* 2D heterostructure LaOCl/SbI₃: r²SCAN+rVV10 with HSE06 band edges (remark: this method failed a lab check: barrier for holes) VBO (SbI₃ relative to LaOCl) 1.61 eV
* Y₂C (0001) grown on Ag₂MoO₄ (111): r²SCAN+rVV10 (remark: this method failed a lab check: work of separation) interfacial work of separation 3.86 J m-2
* ML GeSe/Ag (111): r²SCAN+rVV10 unrelaxed work of adhesion 0.903 J m-2, interface distance d 2.72 angstrom, WF of the contact 4.47 eV, ΔE_vac on adding the sheet -0.139 eV
* RbLuO₂ (0001) grown on ZnO (0001)B, lattice match 2: r²SCAN+rVV10 interfacial work of separation 0.771 J m-2, minimum interfacial distance 2.92 angstrom, interface dipole barrier -1.53 eV
* CeO₂ (111) on top of B₄C (010): r²SCAN+rVV10 with HSE06 band edges VBO (CeO₂ relative to B₄C) -1.58 eV, CBO (CeO₂ relative to B₄C) -1.88 eV
* RhSi (100) grown on Cu (100), lattice match 3: r²SCAN+rVV10 interfacial work of separation 2.85 J m-2, minimum interfacial distance 2.24 angstrom, junction contact potential 0.0177 eV
* KF (100) on top of LiCl (100): r²SCAN+rVV10 with HSE06 band edges VBO (KF relative to LiCl) -1.72 eV, CBO (KF relative to LiCl) -1.22 eV
* Li (110) grown on NbGe₂ (101̄0), lattice match 4: r²SCAN+rVV10 interfacial work of separation 2.29 J m-2, minimum interfacial distance 2.45 angstrom, junction contact potential -1.28 eV
* Rb₂Se (110) on top of LiC (011), lattice match 2: r²SCAN+rVV10 with HSE06 band edges VBO (Rb₂Se relative to LiC) 1.83 eV, CBO (Rb₂Se relative to LiC) -0.181 eV
* ThGe (100) grown on TiO₂ (100) [P4₂/mnm]: r²SCAN+rVV10 minimum interfacial distance 2.29 angstrom, interface dipole barrier -1.62 eV
* δ-NbN (100) grown on KTaO₃ (110): r²SCAN+rVV10 (remark: this method failed a lab check: work of separation) interfacial work of separation 1.31 J m-2
* BAs (110) grown on NaF (100): r²SCAN+rVV10 interfacial work of separation 0.234 J m-2, minimum interfacial distance 3.04 angstrom, interface dipole barrier 0.428 eV
* 2D heterostructure AlOCl/MoO₃: r²SCAN+rVV10 with HSE06 band edges (remark: this method failed a lab check: barrier for holes) VBO (MoO₃ relative to AlOCl) -0.735 eV
* HfN (100) grown on HfSe₂ (0001): r²SCAN+rVV10 (remark: this method failed a lab check: work of separation) interfacial work of separation 1.53 J m-2
* In₂Si₂O₇ (010) contacted by Ag (100), lattice match 3: r²SCAN+rVV10 with HSE06 band edges (remark: this method failed a lab check: a barrier's change between two metals on one substrate) n-type SBH 1.71 eV, p-type SBH 3.07 eV
* WB (001) grown on NiSi (111): r²SCAN+rVV10 minimum interfacial distance 1.93 angstrom
* In (001) grown on RuO₂ (100): r²SCAN+rVV10 interfacial work of separation 1.62 J m-2, minimum interfacial distance 2.05 angstrom, junction contact potential -1.71 eV
* BaTi₂O₅ (space group C2): DFT-r2SCAN net spin moment 0.0 μB/atom
* NdS (100) grown on LaYO₃ (100): r²SCAN+rVV10 (remark: this method failed a lab check: work of separation) interfacial work of separation 0.976 J m-2
* ScSe (100) grown on Sr₂TiO₄ (001), lattice match 2: r²SCAN+rVV10 minimum interfacial distance 1.88 angstrom, interface dipole barrier 1.66 eV
* P42/nmc ZrO2(100) on F-43m GaSb(110): r²SCAN+rVV10 with HSE06 band edges VBO (ZrO₂ relative to GaSb) -3.95 eV, CBO (ZrO₂ relative to GaSb) 1.13 eV
* Fm-3m VN(100) on P63/mmc YSF(10-10): r²SCAN+rVV10 with HSE06 band edges (remark: this method failed a lab check: a barrier's change between two metals on one substrate) n-type SBH 0.217 eV, p-type SBH 3.32 eV
* Tl2ZrO3 (space group Pnma): DFT-r2SCAN heat of formation -2.2 eV per atom
* HfC (100) grown on BAs (110): r²SCAN+rVV10 minimum interfacial distance 1.51 angstrom, interface dipole barrier -1.14 eV
* MoSi₂ (110) grown on In₆S₇ (001): r²SCAN+rVV10 (remark: this method failed a lab check: work of separation) interfacial work of separation 1.02 J m-2
* V₂GaC (0001) grown on YPd₃ (111): r²SCAN+rVV10 interfacial work of separation 4.23 J m-2, minimum interfacial distance 2.69 angstrom, junction contact potential 0.749 eV
* HoS (100) grown on TiN (100): r²SCAN+rVV10 interfacial work of separation 0.902 J m-2, minimum interfacial distance 2.59 angstrom, junction contact potential -0.429 eV
* Pt (111) grown on HfSe₂ (0001): r²SCAN+rVV10 minimum interfacial distance 2.49 angstrom, interface dipole barrier 0.672 eV
* LaCu₂ (0001) grown on BaNb₂O₆ (001): r²SCAN+rVV10 (remark: this method failed a lab check: work of separation) interfacial work of separation 2.53 J m-2
* β-Al0.25In0.25Ga1.5O3/β-Al0.75In0.5Ga0.75O3 on β-Al0.25In0.25Ga1.5O3(−201): a dielectric-dependent hybrid+SOC CBO (β-Al₀.₇₅In₀.₅Ga₀.₇₅O₃ relative to β-Al₀.₂₅In₀.₂₅Ga₁.₅O₃) 0.154 eV, calculated bandgap of β-Al₀.₂₅In₀.₂₅Ga₁.₅O₃ 4.95 eV, calculated bandgap of β-Al₀.₇₅In₀.₅Ga₀.₇₅O₃ 4.97 eV
* MoO₃ (100) grown on Hf₂N₂S (0001): r²SCAN+rVV10 interfacial work of separation 0.478 J m-2, minimum interfacial distance 2.20 angstrom, interface dipole barrier 1.38 eV
* Al (111) grown on Bi₂Te₂Se (0001): r²SCAN+rVV10 minimum interfacial distance 2.90 angstrom, interface dipole barrier -0.208 eV